Simulation summary

MgCaBa$_{2}$N$_{8}$ (C2) was studied in PBEsol (remark: doubtful: the cell and its end members may not have kept one structure), where its E$_{mix}$ (ref. BaCaN$_{4}$ and BaMgN$_{4}$, both C2) equals 28.60 meV/atom.